First-principles data

* La4Ni3Rh (#25), N interstitial defect (N_i): r²SCAN binding energy of one added N atom 1.77 eV, volume that one added N atom takes up 13.9 Å³, change of the cell's net moment with one N atom added 0.00 μB
* Mn5GeSi2 (#38), N interstitial defect (N_i): r²SCAN binding energy of one added N atom 0.55 eV, volume that one added N atom takes up -0.3 Å³, change of the cell's net moment with one N atom added -1.05 μB